r²SCAN+rVV10 predicts that PbBiO$_{2}$F (space group P3m1, no. 156) has an atomic volume of 16.6 A^3/atom. r²SCAN predicts that Li$_{2}$Mg$_{6}$Au (space group P-3m1, no. 164) has an atomic volume of 19.6 A^3/atom. r²SCAN+rVV10 predicts that CrSiTe$_{4}$ (space group C2/m, no. 12) has an atomic volume of 26.5 A^3/atom. r²SCAN gives ScFe$_{2}$Ge$_{2}$ (space group I4/mmm, no. 139) an atomic volume of 15.5 A^3/atom. r²SCAN+rVV10 predicts that Y$_{6}$As$_{5}$ (space group C2/m, no. 12) has an atomic volume of 26.0 A^3/atom. r²SCAN gives HgZn$_{2}$O$_{3}$ (space group Fdd2, no. 43) an atomic volume of 13.4 A^3/atom. r²SCAN+rVV10 predicts that K$_{2}$TiPo$_{3}$ (space group C2/c, no. 15) has an atomic volume of 38.0 A^3/atom. r²SCAN predicts that CdHfSiO5 (space group C2/c) has an atomic volume of 12.7 A^3/atom. r²SCAN+rVV10 gives Ra$_{4}$PbS$_{5}$ (space group I4, no. 79) an atomic volume of 34.0 A^3/atom. r²SCAN+rVV10 predicts that FrAgThTe3 (space group Cmcm) has an atomic volume of 37.7 A^3/atom. r²SCAN predicts that Ca$_{3}$Ni$_{4}$As$_{4}$ (space group Pmmm, no. 47) has an atomic volume of 17.6 A^3/atom. r²SCAN predicts that TaMoB$_{4}$ (space group Immm, no. 71) has an atomic volume of 8.9 A^3/atom. r²SCAN+rVV10 predicts that DyNa₃Nd₂Te₆ (space group No. 12) has an atomic volume of 32.2 A^3/atom. r²SCAN predicts that MgZnAl (space group P-62m, no. 189) has an atomic volume of 17.5 A^3/atom. r²SCAN predicts that MgCu$_{2}$P$_{2}$ (space group P-3m1, no. 164) has an atomic volume of 15.6 A^3/atom. r²SCAN gives Na$_{2}$Ag$_{2}$NpSe$_{4}$ (space group C2/m, no. 12) an atomic volume of 24.6 A^3/atom.